formula & space group & system & method & remark & result \\
\hline
Ti2Pt2S3Se5 & Pm & As substituting for S (site 3 of 3), 1 in 6 & r²SCAN+SOC & - & electronic density of states near the Fermi level (within about 0.4 eV) 0.328 states/eV per atom \\
(001) NbPt2Pd6 surface & C2/m, no. 12 & 5.9 Å film & hybrid DFT (HSE06) & doubtful: it includes the strain energy of another functional's geometry & surface energy σ 1.45 J m⁻² \\
potassium aurate(III) & Cmcm, no. 63 & (100)-oriented surface, 6.5 Å film & DFT (r2SCAN) & - & electron affinity χ 2.98 eV \\
ordered Fe4NiIn0.5Ga1.5 & Pm, no. 6 & - & PET-OMat-S (machine-learned potential) & - & volume 12.6 Å^3/atom \\
(100) Sc4TiAs5 surface & I4/m, no. 87 & 8.4 Å film & hybrid DFT (HSE06) & - & electron work function 3.91 eV \\
Mg5PdZn2 & Fmmm, no. 69 & - & optB88-vdW & - & electronic density of states near the Fermi level (within about 0.4 eV) 0.308 states/eV per atom \\
ordered Mg0.25Cd0.25Zn0.5Se & Pmm2, no. 25 & neutral vacancy on the Se sublattice (VSe) (next to 2 Cd and 2 Zn), 32-atom cell, from the pure elements & hybrid DFT (HSE06) & - & formation energy 3.20 eV \\
(100) CaGa4 surface & I4/mmm, no. 139 & 13.0 Å film & r²SCAN+D3(BJ)-ATM & doubtful: it includes the strain energy of another functional's geometry & surface energy σ 0.86 J m⁻² \\
ordered Mg0.2Cd0.4Hg0.4S & I-4m2, no. 119 & - & DFT (LDA) & - & electron effective mass m* 0.09 mₑ \\
KNaOsCl6 & P312, no. 149 & Na-site Pb (PbNa), 1 in 6 & DFT (r2SCAN) & - & net μ_spin per cell 11 μB; largest local magnetic moment (spin contribution) 1.335 μB \\
Ca3STe2 & P-3m1, no. 164 & neutral Ca interstitial (Ca_i), 24-atom cell & r²SCAN50 & doubtful: the moment doesn't fit the electron count, so bands are partly filled on this k-mesh & calculated largest spacing between adjacent energy levels near the Fermi level 1.900 eV; calculated energy separation between the highest filled and lowest empty states 0.000 eV; net μ_spin per cell 1 μB; largest local magnetic moment (spin contribution) 0.070 μB \\
tetragonal rutile vanadium(IV) oxide & - & vanadium-site Ru (Ru_V), 12.5% Ru & HSE03 & doubtful & net μ_spin per cell 5 μB; largest local magnetic moment (spin contribution) 1.431 μB \\
Sc8P3Te3S & R-3m & - & hybrid DFT (HSE06) & - & electronic density of states near the Fermi level (within about 0.4 eV) 0.384 states/eV per atom \\
ordered In0.5Ga0.25Al0.25P & Pc, no. 7 & neutral In on the Al site (InAl), 32-atom cell, from the pure elements & hybrid DFT (HSE06) & - & formation energy 0.71 eV \\
UPS & P4/nmm, no. 129 & S-site Sb (SbS), 25% Sb & DFT (r2SCAN) & doubtful: the cell isn't fully relaxed & electronic density of states near the Fermi level (within about 0.4 eV) 0.826 states/eV per atom; near-EF spin polarization 78.41 %; net μ_spin per cell 8.978 μB; largest local magnetic moment (spin contribution) 2.332 μB \\
LiO3 & Imm2 & (100) surface, 4.1 Å film & DFT-PBEsol & - & electron work function 5.18 eV \\